Relaxed structures from a DFT study of interstitial C near the interface of SiO2 on 4H-SiC(11-20)

They can include metastable forms and reference structures, such as a clean host or a free molecule. Learned potentials proposed many of the starting structures, and made any amorphous part.

A periodic cell (C161H8O114Si212, charge +2), relaxed in HSE06:
495
Lattice="10.6618 10.0772 0 -10.6618 10.0772 0 0.455 0.5969 26.1351" pbc="T T T"
C -2.524 12.164 0.534
C 8.108 12.18 0.536
C -6.059 7.076 0.629
C -4.211 9.537 0.632
C 6.415 9.512 0.621
Si -7.847 10.225 0.624
C -7.82 12.145 0.591
C 2.837 12.163 0.595
Si 4.575 5.176 0.73
C 4.529 7.071 0.65
Si 6.337 7.613 0.668
C 1.049 9.593 0.75
Si -2.496 10.255 0.738
Si 2.896 10.271 0.665
Si 8.122 10.271 0.73
Si 4.586 15.269 0.727
C -0.6 17.298 0.747
Si 1.041 2.607 0.776
C 0.961 4.506 0.802
C -4.297 4.629 0.825
C -0.681 7.132 0.789
Si 1.081 7.648 0.812
Si -4.314 7.673 0.793
C -9.57 9.511 0.75
Si 1.038 12.739 0.779
Si -4.316 12.786 0.778
Si 6.345 12.803 0.775
C 0.942 14.617 0.787
C -4.32 14.659 0.829
Si -0.741 15.435 0.8
Si -0.711 5.257 0.884
Si 1.187 17.748 0.895
Si 0.136 0.16 2.23
Si -1.638 2.692 2.167
C 7.269 7.102 2.221
Si 3.705 7.71 2.239
C -6.969 9.614 2.194
C 3.683 9.619 2.211
C 9.02 9.653 2.239
Si -5.204 10.242 2.186
Si 5.473 10.225 2.176
Si -6.96 12.746 2.194
Si -1.638 12.807 2.153
Si 3.713 12.757 2.205
C 3.702 14.638 2.242
Si -1.61 17.844 2.24
C 0.128 2.045 2.267
C -1.641 4.583 2.318
C 3.687 4.561 2.25
Si 1.919 5.168 2.295
C -3.384 7.109 2.289
C 1.933 7.077 2.31
Si -6.926 7.717 2.258
Si -1.615 7.76 2.321
C -1.627 9.645 2.269
Si 0.112 10.281 2.302
C -5.191 12.12 2.268
C 0.135 12.138 2.262
C 5.473 12.122 2.259
C -1.629 14.693 2.277
Si 1.922 15.245 2.3
Si -3.409 15.296 2.32
Si -3.402 5.221 2.354
C 2.005 17.11 2.373
C -4.298 9.619 3.738
C 6.359 9.612 3.73
C -7.86 12.135 3.74
C 2.803 12.142 3.743
C -2.52 12.165 3.726
C 8.135 12.15 3.734
Si 1.022 2.676 3.8
C -4.311 4.567 3.828
C 1.027 4.567 3.821
Si -0.742 5.197 3.846
Si 4.582 5.199 3.793
C -6.042 7.1 3.782
C -0.737 7.102 3.819
C 4.597 7.1 3.762
Si -4.286 7.739 3.821
Si 1.036 7.721 3.831
Si 6.376 7.726 3.766
C -9.624 9.606 3.764
C 1.035 9.612 3.773
Si -7.853 10.243 3.754
Si -2.533 10.277 3.794
Si 2.811 10.253 3.771
Si 8.134 10.26 3.774
Si -4.306 12.764 3.797
Si 1.025 12.767 3.811
Si 6.359 12.752 3.799
C 1.026 14.642 3.821
C -4.309 14.651 3.82
Si -0.746 15.291 3.817
Si 4.583 15.279 3.8
C -0.738 17.189 3.782
Si 1.046 17.796 3.83
Si 0.139 0.166 5.313
C 0.134 2.058 5.325
Si -1.64 2.684 5.307
C -1.641 4.573 5.349
C 3.693 4.574 5.32
C -3.401 7.102 5.335
C 1.929 7.099 5.338
C 7.254 7.104 5.305
Si -6.962 7.726 5.32
Si 3.704 7.724 5.313
C -6.968 9.613 5.292
C -1.642 9.624 5.315
C 3.693 9.613 5.295
C 9.02 9.621 5.303
Si -5.197 10.25 5.302
Si 0.135 10.249 5.332
Si 5.47 10.243 5.296
C -5.193 12.139 5.319
C 0.134 12.137 5.326
C 5.467 12.135 5.319
Si -6.972 12.76 5.3
Si -1.64 12.774 5.304
Si 3.692 12.763 5.307
C -1.638 14.658 5.333
C 3.692 14.651 5.321
Si -3.415 15.286 5.345
C 1.927 17.176 5.349
Si -1.633 17.808 5.321
Si -3.414 5.204 5.359
Si 1.922 5.201 5.35
Si -1.634 7.733 5.352
Si 1.918 15.282 5.351
C -6.072 7.101 6.843
C 4.59 7.101 6.837
Si 6.364 7.727 6.847
C -9.638 9.616 6.847
C -4.307 9.616 6.836
C 6.355 9.615 6.831
Si -7.862 10.246 6.841
Si 2.803 10.246 6.846
Si 8.131 10.247 6.847
C -7.863 12.139 6.831
C -2.532 12.144 6.838
C 2.798 12.139 6.833
C 8.129 12.14 6.84
Si 1.022 2.685 6.868
C -4.307 4.573 6.873
C 1.028 4.575 6.872
Si -0.745 5.207 6.88
Si 4.585 5.205 6.861
C -0.739 7.104 6.865
Si -4.301 7.729 6.865
Si 1.035 7.726 6.874
C 1.027 9.615 6.852
Si -2.533 10.252 6.857
Si -4.309 12.766 6.863
Si 1.022 12.765 6.872
Si 6.353 12.761 6.865
C -4.304 14.654 6.867
C 1.026 14.652 6.872
Si -0.747 15.288 6.869
Si 4.583 15.283 6.865
C -0.745 17.182 6.851
Si 1.031 17.805 6.874
C 0.128 2.065 8.402
Si -1.646 2.688 8.392
C -1.638 4.577 8.397
C 3.694 4.574 8.388
Si -3.412 5.208 8.407
Si 1.921 5.207 8.41
C -3.406 7.103 8.386
C 1.926 7.103 8.395
C 7.254 7.104 8.376
Si -6.966 7.725 8.38
Si -1.633 7.73 8.401
Si 3.7 7.724 8.378
C -6.975 9.614 8.373
C -1.644 9.618 8.383
C 3.688 9.613 8.375
C 9.017 9.618 8.378
Si -5.201 10.248 8.383
Si 0.131 10.25 8.398
Si 5.463 10.245 8.381
C -5.201 12.141 8.391
C 0.128 12.142 8.403
C 5.46 12.139 8.392
Si -6.978 12.763 8.378
Si -1.646 12.769 8.39
Si 3.684 12.763 8.381
C -1.638 14.656 8.391
C 3.692 14.651 8.39
Si -3.412 15.287 8.401
Si 1.918 15.285 8.409
C 1.922 17.18 8.396
Si -1.635 17.807 8.39
Si 0.13 20.326 8.392
C -4.301 4.575 9.934
C 1.031 4.577 9.941
Si -0.742 5.209 9.929
Si 4.588 5.205 9.928
C -6.068 7.098 9.895
C -0.734 7.104 9.922
C 4.595 7.098 9.895
Si -4.295 7.728 9.919
Si 1.036 7.73 9.934
Si 6.368 7.728 9.914
C -9.648 9.622 9.925
C -4.314 9.618 9.914
C 1.016 9.621 9.928
C 6.348 9.617 9.913
Si -7.871 10.244 9.915
Si -2.539 10.249 9.922
Si 2.793 10.243 9.919
Si 8.123 10.248 9.918
C -7.874 12.136 9.897
C -2.542 12.143 9.92
C 2.788 12.134 9.899
C 8.12 12.142 9.921
Si -4.316 12.766 9.939
Si 6.345 12.764 9.941
C -4.3 14.654 9.931
C 1.03 14.654 9.94
Si -0.743 15.287 9.925
Si 4.586 15.281 9.929
C -0.737 17.182 9.916
Si 1.032 17.808 9.931
Si 1.015 2.69 9.951
Si 1.015 12.767 9.953
C -3.379 7.105 11.437
C 7.282 7.105 11.436
Si -6.958 7.714 11.423
Si 3.707 7.714 11.427
C -6.984 9.604 11.446
C -1.654 9.623 11.449
C 3.679 9.603 11.45
C 9.007 9.623 11.447
Si -5.221 10.254 11.45
Si -6.994 12.759 11.431
Si 3.668 12.758 11.433
C 0.11 2.082 11.504
Si -1.66 2.692 11.463
C -1.628 4.579 11.453
C 3.697 4.564 11.456
Si -3.404 5.208 11.466
Si 1.932 5.211 11.477
C 1.933 7.105 11.455
Si -1.609 7.736 11.46
Si 0.12 10.259 11.473
Si 5.442 10.252 11.453
C -5.218 12.145 11.473
C 5.444 12.144 11.476
C 0.11 12.158 11.507
Si -1.659 12.77 11.461
C 3.695 14.639 11.455
C -1.628 14.657 11.45
Si -3.404 15.286 11.464
Si 1.93 15.288 11.476
C 1.93 17.182 11.452
Si -1.611 17.814 11.456
Si 0.119 20.337 11.469
C -6.011 7.037 12.886
C 4.652 7.037 12.892
Si -4.279 7.742 12.944
Si 6.385 7.741 12.948
C -7.93 12.114 12.902
C 2.732 12.112 12.906
C -4.285 4.571 13.014
C 1.08 4.624 13.044
Si -0.712 5.233 12.968
Si 4.598 5.16 13.001
C -0.706 7.115 12.998
Si 1.075 7.746 13.008
C -4.358 9.632 12.976
C 0.999 9.621 13.002
C 6.304 9.632 12.98
Si -7.9 10.236 12.979
Si -2.58 10.229 12.981
Si 2.765 10.233 12.985
Si 8.082 10.229 12.98
C -2.579 12.126 12.987
C 8.083 12.126 12.989
Si -4.333 12.766 13.031
Si 6.329 12.765 13.034
C -4.283 14.649 13.012
C 1.08 14.7 13.043
Si 4.597 15.237 12.999
Si -0.712 15.31 12.965
C -0.708 17.192 12.993
Si 1.071 17.824 13.002
C 0.997 19.7 12.997
Si 1.015 2.726 13.056
Si 1.016 12.802 13.06
Si -1.685 2.734 14.437
Si -6.809 7.688 14.377
Si 3.861 7.686 14.39
Si -7.095 12.675 14.425
Si 3.567 12.675 14.428
Si -1.686 12.811 14.434
C -1.629 4.614 14.472
Si -3.38 5.304 14.491
C -3.403 7.164 14.487
C 2.078 7.211 14.525
C 7.262 7.163 14.493
Si -1.643 7.705 14.519
C -6.951 9.529 14.47
C 3.714 9.528 14.48
C -1.677 9.56 14.458
C 8.986 9.559 14.456
Si 0.032 10.22 14.502
Si 10.693 10.224 14.497
C -1.627 14.69 14.47
Si -3.378 15.381 14.491
C 2.073 17.289 14.516
Si -1.64 17.78 14.518
C 0.06 2.044 14.582
C 3.722 4.5 14.579
Si 1.992 5.331 14.591
Si -5.222 10.228 14.562
Si 5.444 10.226 14.572
C -5.308 12.124 14.554
C 0.059 12.118 14.586
C 5.355 12.123 14.56
C 3.721 14.578 14.577
Si 1.991 15.408 14.588
H -2.17 9.938 15.361
H 8.494 9.937 15.36
H -7.789 12.162 15.622
H 2.872 12.165 15.625
O -5.914 7.271 15.711
O 4.76 7.271 15.725
O -4.239 5.017 15.85
O 0.958 5.07 15.815
O -0.969 6.927 15.843
O -7.607 9.485 15.776
O -4.469 9.472 15.812
O 3.056 9.485 15.786
O 6.201 9.47 15.821
O -5.19 12.771 15.85
O -4.235 15.09 15.849
O 0.961 15.14 15.814
O -0.963 17.001 15.84
O 0.559 19.551 15.845
Si -0.647 5.321 15.904
Si -4.382 7.828 15.942
Si 1.783 8.416 15.949
O 0.558 9.467 15.851
O 5.471 12.776 15.854
Si -0.645 15.394 15.904
Si 1.781 18.496 15.936
O 0.342 2.443 15.965
Si 6.295 7.826 15.961
O -2.207 12.42 15.956
O 8.464 12.42 15.962
O 0.334 12.513 15.974
Si -5.675 14.358 15.976
Si 4.982 14.362 15.976
Si -0.962 2.817 16.927
Si -0.976 12.888 16.929
O -1.054 4.433 17.207
O -1.054 14.504 17.208
O 1.659 7.631 17.346
O 1.654 17.703 17.324
O 4.353 4.593 17.416
O -3.758 7.499 17.403
O 6.937 7.497 17.42
O 4.338 14.68 17.41
O -0.939 2.086 18.333
O -0.981 12.146 18.331
Si 1.701 7.8 18.944
Si -3.565 8.121 18.886
Si 7.152 8.126 18.906
Si 1.695 17.873 18.92
O -2.11 8.837 18.992
O 8.585 8.889 18.979
Si -6.122 14.348 18.975
Si 4.501 14.357 18.972
O 5.833 9.04 19.139
O -4.855 9.073 19.132
O -7.393 8.021 19.227
O 3.27 8.047 19.25
O 0.582 8.909 19.347
O -6.596 12.855 19.282
O 3.915 12.91 19.289
O 0.603 18.994 19.337
O 6.061 14.362 19.359
O -4.567 14.451 19.377
O -7.024 10.416 19.633
O 3.717 10.446 19.61
O 1.367 6.483 19.833
Si -6.302 9.021 19.846
Si 4.39 9.029 19.85
O 1.344 16.541 19.782
Si -1.333 2.123 19.891
O 3.681 5.276 19.875
Si -1.377 12.183 19.889
O 3.707 15.416 19.873
Si -0.873 9.196 19.985
Si -0.844 19.297 19.993
O -3.589 7.045 20.082
O 7.197 7.091 20.141
O 7.774 12.535 20.104
O -2.922 12.553 20.117
O 1.731 2.072 20.24
Si -7.355 11.833 20.238
Si 3.271 11.816 20.246
O 1.676 12.032 20.276
O -1.044 10.722 20.449
O 9.69 10.752 20.452
Si 6.854 13.739 20.618
Si -3.794 13.798 20.635
O -0.527 13.258 20.739
Si 2.411 15.797 20.748
O -0.506 3.209 20.751
Si 2.434 5.716 20.787
Si 0.985 3.013 21.313
O -2.988 4.862 21.309
Si 0.965 13.064 21.289
O -2.924 14.954 21.331
O 1.697 4.45 21.45
O -0.965 8.389 21.39
O -6.092 8.643 21.407
O 4.587 8.672 21.415
O 1.712 14.486 21.363
O -0.944 18.508 21.393
Si -3.635 6.317 21.511
Si -3.483 16.441 21.579
O 5.832 13.251 21.748
O -6.924 11.861 21.796
O 3.702 11.852 21.805
O -4.836 13.335 21.762
O 3.021 6.626 22
O 2.918 16.722 21.989
O -5.144 6.285 22.099
O 5.662 6.385 22.164
Si -6.334 7.356 22.351
Si 4.406 7.382 22.365
O -2.778 7.049 22.667
Si -5.656 12.306 22.66
Si 4.991 12.255 22.663
O -2.545 17.08 22.732
O 1.036 2.307 22.785
Si -1.78 8.298 22.751
O 1.016 12.441 22.795
Si -1.672 18.431 22.818
O -4.741 11.031 23.006
O 5.868 10.968 23.03
O -2.641 9.584 23.195
O 7.982 9.565 23.164
O -6.271 7.863 23.891
O 4.386 7.905 23.901
Si 7.174 10.717 23.941
Si -3.463 10.76 23.93
O 8.053 12.084 23.949
O -0.77 7.974 24.003
O -2.515 12.07 23.99
O -6.122 12.981 24.042
O 4.528 12.97 24.033
O -0.53 18.357 23.973
O -0.612 3.732 24.063
O -0.609 13.889 24.09
Si 0.879 3.115 24.167
Si 0.876 13.283 24.15
O 2.228 4.02 24.37
O 2.243 14.146 24.37
O -3.02 4.553 24.459
O 1.081 10.195 24.455
O -3.064 14.614 24.468
Si -1.994 3.25 24.759
Si -1.995 13.384 24.779
Si 3.647 3.66 25.13
Si 3.661 13.753 25.119
Si 3.958 8.344 25.37
Si -6.69 8.35 25.358
O -4.129 10.427 25.399
O 6.473 10.473 25.414
Si -0.351 19.051 25.41
O 4.319 5.087 25.549
O 7.432 7.399 25.478
Si -1.212 8.307 25.497
O -6.766 9.982 25.486
O 3.86 9.991 25.519
O 9.158 10.107 25.545
O 4.356 15.164 25.545
Si -2.894 15.861 25.522
O 0.981 20.018 25.543
O 0.778 2.439 25.642
Si -2.802 5.716 25.559
O -2.834 7.532 25.623
O 2.405 7.833 25.631
C 1.171 10.324 25.579
O 0.799 12.546 25.62
O -1.206 5.591 25.722
O -1.382 9.921 25.65
H -4.624 12.93 25.746
H 6.022 13.006 25.734
O -1.288 15.726 25.706
O 2.504 17.812 25.727
H 1.895 5.511 26.045
H 1.92 15.616 26.053

A periodic cell (C161H8O114Si212, charge +1, net moment 1 μB), relaxed in HSE06:
495
Lattice="10.6618 10.0772 0 -10.6618 10.0772 0 0.455 0.5969 26.1351" pbc="T T T"
C -2.547 12.189 0.54
C 8.106 12.187 0.544
C -4.213 9.514 0.607
C 6.42 9.517 0.625
Si -7.852 10.224 0.628
C -7.827 12.148 0.594
C 2.832 12.162 0.595
Si 4.576 5.179 0.741
C -6.1 7.075 0.659
C 4.548 7.068 0.671
Si -4.313 7.617 0.687
Si 6.347 7.619 0.679
C 1.096 9.561 0.737
Si -2.524 10.293 0.741
Si 2.866 10.261 0.658
Si 8.124 10.282 0.732
Si 4.579 15.265 0.738
Si 1.032 2.62 0.779
C 0.944 4.521 0.798
C -4.319 4.597 0.84
Si -0.739 5.294 0.835
C -0.623 7.176 0.785
C -9.575 9.512 0.757
Si 1.028 12.728 0.773
Si -4.327 12.8 0.783
Si 6.336 12.801 0.785
C 0.939 14.614 0.794
C -4.323 14.669 0.839
Si -0.739 15.434 0.805
C -0.607 17.299 0.752
Si 1.155 7.654 0.895
Si 1.18 17.746 0.902
Si 0.134 0.165 2.233
Si -1.64 2.71 2.158
C -3.391 7.103 2.244
C 7.275 7.104 2.232
C -6.974 9.612 2.197
C -1.634 9.649 2.248
C 3.687 9.616 2.216
C 9.02 9.656 2.243
Si -5.201 10.223 2.169
Si 5.467 10.225 2.178
Si -6.961 12.739 2.196
Si -1.637 12.806 2.151
Si 3.706 12.751 2.203
Si -1.609 17.847 2.245
C 0.124 2.05 2.27
C -1.637 4.602 2.302
C 3.687 4.551 2.256
Si -3.412 5.216 2.335
Si 1.916 5.158 2.302
Si -6.935 7.71 2.256
Si 3.728 7.711 2.26
Si -1.63 7.764 2.282
Si 0.126 10.251 2.257
C -5.194 12.11 2.266
C 0.131 12.123 2.26
C 5.465 12.112 2.269
C 3.69 14.63 2.253
C -1.628 14.693 2.283
Si 1.917 15.241 2.303
Si -3.407 15.298 2.326
C 1.977 7.051 2.368
C 1.992 17.108 2.382
C -4.297 9.613 3.73
C 6.362 9.612 3.735
C -7.863 12.133 3.744
C 2.798 12.135 3.747
C -2.522 12.162 3.726
C 8.135 12.157 3.733
Si 1.018 2.675 3.802
C -4.311 4.568 3.829
C 1.023 4.562 3.827
Si -0.746 5.203 3.831
Si 4.583 5.195 3.796
C -6.045 7.097 3.781
C -0.741 7.108 3.799
C 4.613 7.096 3.78
Si -4.282 7.73 3.785
Si 1.037 7.718 3.842
Si 6.385 7.728 3.775
C -9.626 9.606 3.768
C 1.033 9.606 3.767
Si -7.853 10.241 3.753
Si 2.809 10.246 3.767
Si -2.531 10.272 3.779
Si 8.134 10.266 3.773
Si -4.307 12.756 3.792
Si 1.02 12.756 3.804
Si 6.355 12.755 3.797
C -4.309 14.646 3.824
C 1.021 14.635 3.825
Si -0.746 15.289 3.819
Si 4.581 15.275 3.796
C -0.74 17.189 3.79
Si 1.042 17.795 3.832
Si 0.139 0.165 5.313
C 0.132 2.057 5.329
Si -1.642 2.688 5.303
C -1.64 4.576 5.344
C 3.692 4.571 5.324
C -3.403 7.101 5.319
C 7.258 7.101 5.314
Si -6.959 7.722 5.315
Si -1.636 7.731 5.334
Si 3.706 7.722 5.317
C -6.968 9.61 5.293
C -1.643 9.621 5.308
C 3.693 9.61 5.299
C 9.02 9.621 5.306
Si -5.195 10.243 5.292
Si 0.135 10.245 5.32
Si 5.469 10.242 5.295
C -5.194 12.134 5.318
C 0.132 12.133 5.327
C 5.466 12.134 5.322
Si -6.973 12.757 5.298
Si -1.641 12.77 5.3
Si 3.689 12.76 5.303
C 3.691 14.648 5.324
C -1.639 14.655 5.337
Si -3.414 15.283 5.346
Si 1.917 15.278 5.348
Si -1.632 17.808 5.324
Si -3.416 5.204 5.351
Si 1.92 5.199 5.35
C 1.929 7.096 5.351
C 1.927 17.173 5.352
C -6.072 7.099 6.843
C 4.591 7.098 6.844
Si 6.364 7.725 6.849
C -9.637 9.614 6.85
C -4.307 9.614 6.832
C 6.355 9.614 6.834
Si -7.86 10.243 6.839
Si -2.532 10.249 6.848
Si 2.802 10.244 6.844
Si 8.131 10.247 6.846
C -7.864 12.137 6.833
C -2.533 12.142 6.837
C 2.797 12.137 6.835
C 8.128 12.141 6.84
Si 1.021 2.683 6.867
C -4.306 4.573 6.872
C 1.027 4.573 6.875
Si -0.747 5.206 6.873
Si 4.584 5.203 6.861
C -0.741 7.103 6.859
Si -4.3 7.726 6.852
Si 1.034 7.725 6.876
C 1.025 9.614 6.85
Si -4.31 12.762 6.86
Si 1.021 12.762 6.868
Si 6.352 12.761 6.862
C 1.026 14.649 6.874
C -4.305 14.651 6.87
Si -0.747 15.286 6.868
Si 4.583 15.281 6.861
C -0.743 17.181 6.855
Si 1.033 17.803 6.873
C 0.128 2.064 8.404
Si -1.646 2.688 8.389
C -1.638 4.576 8.395
C 3.693 4.573 8.391
Si -3.412 5.207 8.402
Si 1.92 5.205 8.409
C -3.406 7.102 8.381
C 1.925 7.101 8.4
C 7.255 7.102 8.38
Si -6.964 7.724 8.377
Si -1.634 7.728 8.393
Si 3.7 7.723 8.379
C -6.974 9.612 8.373
C -1.644 9.617 8.38
C 3.688 9.611 8.377
C 9.017 9.617 8.379
Si -5.2 10.245 8.377
Si 0.131 10.248 8.393
Si 5.463 10.245 8.379
C -5.201 12.139 8.391
C 0.128 12.141 8.403
C 5.46 12.138 8.393
Si -6.978 12.761 8.376
Si -1.646 12.767 8.387
Si 3.684 12.761 8.378
C 3.692 14.65 8.39
C -1.638 14.654 8.392
Si -3.412 15.285 8.4
Si 1.919 15.283 8.407
C 1.924 17.179 8.398
Si -1.633 17.806 8.389
Si 0.131 20.325 8.391
C -4.3 4.575 9.934
C 1.031 4.576 9.942
Si -0.742 5.208 9.925
Si 4.588 5.203 9.927
C -6.066 7.097 9.895
C -0.735 7.103 9.919
C 4.596 7.097 9.898
Si -4.293 7.727 9.914
Si 1.035 7.729 9.933
Si 6.369 7.727 9.914
C -9.647 9.621 9.927
C -4.314 9.617 9.912
C 1.015 9.621 9.928
C 6.348 9.617 9.915
Si -7.87 10.242 9.913
Si -2.538 10.247 9.917
Si 2.793 10.242 9.917
Si 8.124 10.247 9.917
C -7.874 12.135 9.899
C -2.542 12.142 9.919
C 2.788 12.134 9.9
C 8.12 12.142 9.922
Si -4.317 12.764 9.936
Si 6.345 12.764 9.938
C -4.3 14.653 9.932
C 1.031 14.653 9.941
Si -0.743 15.286 9.923
Si 4.587 15.281 9.926
C -0.736 17.181 9.918
Si 1.034 17.807 9.93
Si 1.015 2.689 9.95
Si 1.015 12.766 9.95
C -3.378 7.105 11.437
C 7.283 7.105 11.438
Si -6.956 7.713 11.423
Si 3.707 7.713 11.427
C -6.983 9.604 11.447
C -1.653 9.622 11.447
C 9.008 9.623 11.447
Si -5.22 10.253 11.448
Si -6.993 12.758 11.43
Si 3.669 12.757 11.431
C 0.111 2.081 11.506
Si -1.659 2.692 11.46
C -1.627 4.579 11.452
C 3.697 4.563 11.457
Si -3.403 5.208 11.464
Si 1.932 5.21 11.477
C 1.933 7.104 11.457
Si -1.609 7.736 11.457
C 3.679 9.603 11.45
Si 0.121 10.259 11.47
Si 5.443 10.252 11.451
C -5.218 12.144 11.474
C 5.444 12.144 11.476
C 0.111 12.158 11.506
Si -1.659 12.769 11.458
C 3.697 14.639 11.456
C -1.627 14.656 11.45
Si -3.403 15.285 11.463
Si 1.931 15.287 11.475
C 1.932 17.181 11.454
Si -1.61 17.813 11.455
Si 0.12 20.337 11.468
C -6.01 7.037 12.888
C 4.652 7.037 12.894
Si -4.278 7.742 12.944
Si 6.385 7.741 12.948
C -7.929 12.114 12.904
C 2.733 12.112 12.906
C -4.283 4.571 13.013
C 1.081 4.624 13.045
Si -0.711 5.233 12.965
Si 4.599 5.16 13.001
C -0.705 7.115 12.996
Si 1.076 7.746 13.008
C -4.357 9.632 12.976
C 0.999 9.621 13.001
C 6.304 9.632 12.98
Si -7.898 10.235 12.979
Si -2.579 10.229 12.978
Si 2.766 10.233 12.984
Si 8.083 10.228 12.979
C -2.579 12.125 12.985
C 8.083 12.126 12.989
Si -4.333 12.766 13.03
Si 6.329 12.765 13.032
C -4.283 14.649 13.013
C 1.081 14.7 13.043
Si 4.598 15.237 12.998
Si -0.711 15.31 12.963
C -0.706 17.192 12.994
Si 1.074 17.823 13.003
C 0.998 19.699 12.998
Si 1.016 2.726 13.057
Si 1.016 12.802 13.057
Si -1.685 2.735 14.435
Si -6.805 7.687 14.381
Si 3.861 7.687 14.391
Si -7.094 12.675 14.425
Si 3.568 12.675 14.426
Si -1.686 12.812 14.43
C -1.628 4.615 14.47
Si -3.379 5.305 14.49
C -3.401 7.165 14.49
C 2.078 7.212 14.528
C 7.263 7.164 14.494
Si -1.642 7.705 14.518
C -6.949 9.529 14.471
C 3.715 9.528 14.48
C -1.676 9.56 14.456
C 8.987 9.559 14.456
Si 0.033 10.221 14.5
Si 10.695 10.223 14.498
C -1.626 14.691 14.468
Si -3.377 15.382 14.49
C 2.076 17.289 14.519
Si -1.639 17.781 14.517
C 0.06 2.044 14.583
C 3.723 4.501 14.58
Si 1.993 5.332 14.591
Si -5.22 10.228 14.562
Si 5.444 10.226 14.57
C -5.307 12.124 14.555
C 0.058 12.118 14.583
C 5.356 12.123 14.558
C 3.723 14.578 14.577
Si 1.993 15.408 14.588
H -2.169 9.938 15.359
H 8.495 9.937 15.36
H -7.787 12.163 15.623
H 2.874 12.165 15.625
O -5.909 7.273 15.716
O 4.761 7.274 15.726
O -4.236 5.016 15.849
O 0.96 5.068 15.816
O -0.965 6.928 15.841
O -7.606 9.486 15.777
O -4.466 9.474 15.814
O 0.56 9.47 15.849
O 3.057 9.486 15.786
O 6.201 9.472 15.821
O -4.233 15.09 15.849
O 0.962 15.141 15.814
O -0.961 17.001 15.839
O 0.56 19.55 15.846
Si -0.646 5.321 15.902
O -5.189 12.772 15.851
O 5.473 12.775 15.852
Si -0.644 15.394 15.901
Si 1.783 18.495 15.94
O 0.338 2.443 15.969
Si -4.377 7.83 15.951
Si 6.296 7.828 15.963
Si 1.784 8.418 15.952
O -2.209 12.422 15.95
O 8.46 12.422 15.958
O 0.332 12.515 15.97
Si -5.674 14.359 15.977
Si 4.985 14.361 15.976
Si -0.968 2.817 16.928
Si -0.978 12.889 16.924
O -1.056 4.434 17.206
O -1.056 14.506 17.204
O 1.658 17.706 17.331
O 4.356 4.601 17.416
O -3.75 7.506 17.413
O 6.939 7.503 17.421
O 1.659 7.639 17.351
O 4.344 14.679 17.41
O -0.957 2.088 18.333
O -0.985 12.148 18.324
Si -3.548 8.13 18.899
Si 7.154 8.129 18.91
Si 1.702 17.886 18.928
Si 1.698 7.821 18.95
O -2.101 8.864 18.989
O 8.586 8.895 18.982
Si -6.125 14.367 18.979
Si 4.515 14.371 18.976
O 5.835 9.04 19.145
O -4.844 9.072 19.142
O -7.39 8.055 19.226
O 3.265 8.077 19.253
O 0.582 8.931 19.346
O -6.629 12.886 19.291
O 3.909 12.937 19.308
O 0.602 19.003 19.335
O 6.078 14.369 19.352
O -4.57 14.455 19.379
O -6.989 10.443 19.644
O 3.747 10.471 19.614
O 1.367 6.504 19.84
O 1.364 16.558 19.796
Si -1.339 2.131 19.896
O 3.688 5.316 19.866
Si -6.289 9.036 19.86
Si 4.394 9.045 19.861
Si -1.369 12.206 19.886
O 3.736 15.452 19.863
Si -0.87 9.222 19.995
Si -0.843 19.305 19.998
O -3.547 7.063 20.104
O 7.201 7.091 20.14
O 7.769 12.539 20.119
O -2.914 12.572 20.116
O 1.719 2.057 20.252
Si -7.361 11.848 20.251
Si 3.278 11.83 20.261
O 1.682 12.03 20.283
O -1.034 10.75 20.452
O 9.69 10.759 20.453
Si -3.796 13.806 20.641
Si 6.856 13.755 20.627
O -0.505 3.223 20.739
O -0.509 13.293 20.709
Si 2.438 5.732 20.787
Si 2.44 15.807 20.752
Si 0.981 3.019 21.314
O -2.971 4.868 21.311
Si 0.972 13.077 21.285
O 1.747 14.485 21.344
O -2.927 14.963 21.337
O 1.709 4.451 21.428
O -0.963 8.424 21.396
O -6.089 8.654 21.418
O 4.583 8.681 21.425
O -0.938 18.514 21.396
Si -3.58 6.337 21.54
Si -3.484 16.451 21.584
O 5.817 13.28 21.745
O -6.94 11.889 21.809
O 3.709 11.858 21.817
O -4.841 13.338 21.759
O 3.02 6.634 22.007
O 2.956 16.716 21.997
O -5.089 6.328 22.127
O 5.659 6.395 22.162
Si -6.306 7.368 22.371
Si 4.404 7.391 22.378
O -2.679 7.034 22.683
Si -5.66 12.314 22.669
Si 4.996 12.274 22.674
O -2.55 17.1 22.731
O 1.015 2.33 22.791
Si -1.753 8.334 22.782
O 0.992 12.457 22.786
Si -1.669 18.447 22.823
O -4.756 11.031 22.998
O 5.891 10.997 23.029
O -2.652 9.603 23.178
O 7.995 9.589 23.158
O -6.279 7.873 23.905
O 4.389 7.899 23.915
Si 7.194 10.743 23.948
Si -3.474 10.77 23.928
O -0.659 8.111 23.979
O -2.556 12.104 23.967
O 8.075 12.105 23.96
O -6.119 12.996 24.047
O 4.532 12.987 24.039
O -0.529 18.363 23.977
O -0.616 3.769 24.081
O -0.626 13.891 24.08
Si 0.865 3.137 24.177
Si 0.858 13.271 24.163
O 2.227 4.026 24.371
O 1.443 10.287 24.407
O 2.233 14.132 24.368
O -3.054 4.562 24.469
O -3.074 14.636 24.469
Si -2.01 3.296 24.774
Si -2.011 13.396 24.774
Si 3.644 3.667 25.138
Si 3.651 13.754 25.128
Si -6.701 8.34 25.38
Si 3.982 8.344 25.393
Si -0.551 8.75 25.425
O -4.146 10.465 25.394
O 6.49 10.474 25.412
Si -0.353 19.054 25.418
Si -2.876 5.779 25.544
O -3.146 7.419 25.512
O 7.44 7.408 25.486
O -6.778 9.977 25.493
C 1.099 10.026 25.506
O 3.909 9.982 25.538
O 9.156 10.109 25.549
Si -2.895 15.869 25.533
O 0.773 2.447 25.645
O 4.317 5.093 25.558
O -1.391 10.114 25.578
O 0.763 12.561 25.631
O 4.335 15.169 25.553
O 0.974 20.026 25.551
O -1.267 5.631 25.72
O 2.448 7.798 25.692
H -4.637 12.958 25.75
O -1.289 15.726 25.713
O 2.478 17.814 25.723
H 6.017 12.973 25.751
H 1.904 5.518 26.052
H 1.918 15.613 26.06
